Simulation summary

When a BaSb$_{2}$B$_{4}$O$_{12}$(010) slab in C2/c (2 O termination above Ba (out of BaB$_{2}$), 2 B (out of BaB$_{2}$), 2 O and 2 O) is calculated with r²SCAN, the calculated gap at face is 0.31 eV.
We ran r²SCAN on a neutral vacancy on the nitrogen sublattice in Zr$_{3}$CN$_{2}$ in Immm (in the nitrogen-rich limit) and found that its unrelaxed formation energy is 3.89 eV and its change of net moment is 0.0 μB.
We ran HSE on a complex of substitutional phosphorus on the silicon site and substitutional hafnium on the silicon site in α-quartz SiO$_{2}$ in P3$_{2}$21 and found that its binding energy (positive if they attract) (Hf_Si(0) + P_Si(+1) → Hf_Si–P_Si(+1)) is 0.36 eV.
We ran HSE on a complex of substitutional yttrium on the hafnium site and substitutional lanthanum on the zirconium site in HfZrO$_{4}$ in Pc (ordered alloy) (remark: the host may rearrange around La_Zr–Y_Hf(+2); the host may rearrange around La_Zr(+1); the host may rearrange around Y_Hf(+1)) and found that its binding energy (positive if they attract) (La_Zr(+1) + Y_Hf(+1) → La_Zr–Y_Hf(+2)) is 0.84 eV.
When the CsYP2O7(001) surface in P21/c (O termination above O and Cs) is calculated with r²SCAN, the outer atoms move out from slab middle (O) is 0.01 Å.
We ran PBE0 on a complex of substitutional scandium on the hafnium site and substitutional indium on the hafnium site in monoclinic HfO$_{2}$ in P2$_{1}$/c and found that its transition level above valence band (0/-1) is 0.97 eV and its transition level above valence band (-1/-2) is 1.30 eV.
We ran r2SCAN+rVV10 with HSE06 band edges on a vacancy on the sulfur sublattice in CuSbS$_{3}$ in R$\bar{3}$ and found that its emission width at 300 K (hole capture at charge +1) is 0.22 eV.
We ran r²SCAN on an antifluorite Li$_{2}$Se(111) slab (Li termination above Se) and found that its tensile surface stress averaged over directions is 0.4 N/m.
We ran HSE on Al on Zn's site next to Sn on Zn's site in wurtzite ZnO in P63mc and found that its metastable transition level above valence band (+3/+2) is 2.10 eV, its metastable transition level below conduction band (+3/+2) is 0.43 eV, its metastable transition level above valence band (+2/+1) is 1.92 eV and its metastable transition level below conduction band (+2/+1) is 0.61 eV.
We ran HSE on substitutional manganese on the antimony site in double perovskite Sr$_{2}$YSbO$_{6}$ and found that its transition level above valence band (+1/0) is 0.45 eV, its transition level below conduction band (+1/0) is 5.32 eV, its transition level above valence band (0/-1) is 0.86 eV, its transition level below conduction band (0/-1) is 4.91 eV, its transition level above valence band (-1/-2) is 3.59 eV and its transition level below conduction band (-1/-2) is 2.18 eV.
When a Sr$_{2}$MnSb$_{2}$(010) slab in Pnma (Sr$_{2}$MnSb$_{2}$ termination above SrSb, from the bulk band edges) is calculated with HSE, the ionization energy is 4.23 eV.
We ran r²SCAN on a Hf$_{2}$AlN(10$\bar{1}$1) slab in R$\bar{3}$m (Al termination above Hf) and found that its work function is 3.91 eV.
We ran r2SCAN with HSE06 band edges on the hydrogen interstitial in RhF$_{3}$ in R$\bar{3}$c and found that its unpaired electrons (charge +1) is 0.00 and its unpaired electrons (charge 0) is 1.
When a Na$_{2}$SO$_{4}$·8H$_{2}$O(111) slab in P$\bar{1}$ (half a layer of O$_{2}$H$_{2}$ termination above NaH$_{2}$) is calculated with r2SCAN+rVV10, the outer atoms move out from slab middle (H) is -0.22 Å and the outer atoms move out from slab middle (O) is -0.26 Å.
When a complex of substitutional magnesium on the boron site and substitutional carbon on the nitrogen site in h-BN in P6$_{3}$/mmc is calculated with r²SCAN (remark: C_N–Mg_B(-2) has rearranged away from the named sites), the binding energy (positive if they attract) (C_N(-1) + Mg_B(-1) → C_N–Mg_B(-2)) is 0.39 eV.
We ran r2SCAN+rVV10 with HSE06 band edges on a strontium antisite on the indium site in SrIn$_{2}$Se$_{4}$ in Fddd (Wyck. 32h, x/a = 0.09, y/b = 0.0, z/c = 0.95) (remark: further charges may be stable) and found that its zero phonon line (electron capture at charge 0) is 1.73 eV, its relaxation energy (electron capture at charge 0) is 0.57 eV, its mean phonon energy (electron capture at charge 0) is 19 meV, its lower bound on the Huang Rhys factor (electron capture at charge 0) is 29.8, its classical barrier to nonradiative capture (electron capture at charge 0) is 0.59 eV and its emission peak if radiative (electron capture at charge 0) is 1.16 eV.